| Compound | Space group | System | Method | Result |
|---|---|---|---|---|
| monoclinic CsSiP$_2$O$_7$F | P2$_1$ | interstitial H atom | r2SCAN with HSE06 band edges | transition level (+/−) above E$_v$ 3.92 eV; transition level (+/−) below E$_c$ 3.35 eV |
| CoMnTe | Cmcm | - | r2SCAN+rVV10 | ΔH$_f$ -0.07 eV atom⁻¹ |